DFT results

alpha-quartz SiO2 [P3221], Cr_Si defect, net spin moment: 2 μB for charge 0, 3 μB for charge -1 by HISS (remark: such values missed their lab check) => relaxation energy (charge 0, from the geometry of charge -1) 1.73 eV, Huang Rhys factor (charge 0, from the geometry of charge -1) 56, effective phonon energy (charge 0, along the 0/-1 configuration coordinate) 26 meV, relaxation energy (charge -1, from the geometry of charge 0) 1.74 eV, Huang Rhys factor (charge -1, from the geometry of charge 0) 52, effective phonon energy (charge -1, along the 0/-1 configuration coordinate) 29 meV
wurtzite GaN [P63mc], Pt on Ga's site, net spin 2 μB at charge -1 and 1 μB at charge -2 by HSE06 (remark: such values missed their lab check) => relaxation energy (charge -1, from the geometry of charge -2) 0.83 eV, Huang Rhys factor (charge -1, from the geometry of charge -2) 40, effective phonon energy (charge -1, along the -1/-2 configuration coordinate) 18 meV, relaxation energy (charge -2, from the geometry of charge -1) 0.71 eV, Huang Rhys factor (charge -2, from the geometry of charge -1) 39, effective phonon energy (charge -2, along the -1/-2 configuration coordinate) 15 meV
zincite (ZnO), V_O defect, net spin moment: 1 μB for charge +1, 0 μB for charge 0 by r2SCAN (remark: one charge is never the lowest (negative U); from an extrapolated curve; such values missed their lab check) => relaxation energy (charge +1, from the geometry of charge 0) 0.83 eV, Huang Rhys factor (charge +1, from the geometry of charge 0) 54
β-Ga2O3 [C2/m], As_O defect, O site, CN = 4 (Ga), d_avg = 2.01 Å, M = 0 μB (q = +5), 1 μB (q = +4) by HISS (remark: it has rearranged away from the named sites; the same atoms are lower as another defect; one charge is never the lowest (negative U); an unsure charge correction; from an extrapolated curve; such values missed their lab check) => relaxation energy (charge +4, from the geometry of charge +5) 1.97 eV, Huang Rhys factor (charge +4, from the geometry of charge +5) 57
baddeleyite (ZrO2), Os_Zr defect, net spin moment: 2 μB for charge +2, 3 μB for charge +1 by HISS (remark: a lower electronic state was found; such values missed their lab check) => relaxation energy (charge +2, from the geometry of charge +1) 1.33 eV, Huang Rhys factor (charge +2, from the geometry of charge +1) 33, effective phonon energy (charge +2, along the +2/+1 configuration coordinate) 35 meV, relaxation energy (charge +1, from the geometry of charge +2) 1.98 eV, Huang Rhys factor (charge +1, from the geometry of charge +2) 73, effective phonon energy (charge +1, along the +2/+1 configuration coordinate) 24 meV
diamond cubic Si [Fd-3m], nearest-neighbor Sn_Si–H_i pair, net spin moment: 1 μB for charge 0, 0 μB for charge -1 by HISS (remark: one charge is never the lowest (negative U); such values missed their lab check) => relaxation energy (charge 0, from the geometry of charge -1) 0.12 eV, Huang Rhys factor (charge 0, from the geometry of charge -1) 6.5, effective phonon energy (charge 0, along the 0/-1 configuration coordinate) 19 meV, relaxation energy (charge -1, from the geometry of charge 0) 0.14 eV, Huang Rhys factor (charge -1, from the geometry of charge 0) 6.8, effective phonon energy (charge -1, along the 0/-1 configuration coordinate) 20 meV
4H-SiC, nearest-neighbor B_Si–V_C pair, at the h site of C and the k site of Si, spin moment 1 μB in charge state 0 and 0 μB in charge state -1 by HSE06 (remark: such values missed their lab check) => relaxation energy (charge 0, from the geometry of charge -1) 0.50 eV, Huang Rhys factor (charge 0, from the geometry of charge -1) 13, effective phonon energy (charge 0, along the 0/-1 configuration coordinate) 33 meV, relaxation energy (charge -1, from the geometry of charge 0) 0.37 eV, Huang Rhys factor (charge -1, from the geometry of charge 0) 8.9, effective phonon energy (charge -1, along the 0/-1 configuration coordinate) 35 meV
β-Si3N4, Ag_i defect, net spin moment: 0 μB for charge -1, 1 μB for charge -2 by r2SCAN (remark: one charge is never the lowest (negative U); from an extrapolated curve; such values missed their lab check) => relaxation energy (charge -2, from the geometry of charge -1) 2.18 eV
alpha-Al2O3, C_i defect, total magnetic moment 0 μB for q = +4 and 1 μB for q = +3, metastable configuration at q = +3 by HSE06 (remark: the same atoms are lower as another defect; an unsure charge correction; from an extrapolated curve; such values missed their lab check) => relaxation energy (charge +3, from the geometry of charge +4) 1.68 eV, Huang Rhys factor (charge +3, from the geometry of charge +4) 33
m-HfO2, As_Hf defect, net spin moment: 1 μB for charge -4, 0 μB for charge -5 by HSE06 (remark: it has rearranged away from the named sites; one charge is never the lowest (negative U); such values missed their lab check) => relaxation energy (charge -4, from the geometry of charge -5) 0.87 eV, Huang Rhys factor (charge -4, from the geometry of charge -5) 31, effective phonon energy (charge -4, along the -4/-5 configuration coordinate) 21 meV, relaxation energy (charge -5, from the geometry of charge -4) 0.86 eV, Huang Rhys factor (charge -5, from the geometry of charge -4) 30, effective phonon energy (charge -5, along the -4/-5 configuration coordinate) 21 meV
diamond-cubic Ge [Fd-3m], C on Ge's site next to a vacancy of Ge, net spin 2 μB at charge -2 and 1 μB at charge -3 by HSE06 (remark: the spin is unsure; less sure for a partly filled level; depends on the cell's size; such values missed their lab check) => relaxation energy (charge -2, from the geometry of charge -3) 0.06 eV, Huang Rhys factor (charge -2, from the geometry of charge -3) 4.6, effective phonon energy (charge -2, along the -2/-3 configuration coordinate) 12 meV, relaxation energy (charge -3, from the geometry of charge -2) 0.06 eV, Huang Rhys factor (charge -3, from the geometry of charge -2) 4.8, effective phonon energy (charge -3, along the -2/-3 configuration coordinate) 13 meV
zinc-blende SiGe [F-43m], interstitial Ge, an ordered alloy, net spin 1 μB at charge +1 and 0 μB at charge 0, in a metastable form at charge +1 by HSE06 (remark: one charge is never the lowest (negative U); the same atoms are lower as another defect; such values missed their lab check) => relaxation energy (charge +1, from the geometry of charge 0) 0.28 eV, relaxation energy (charge 0, from the geometry of charge +1) 0.44 eV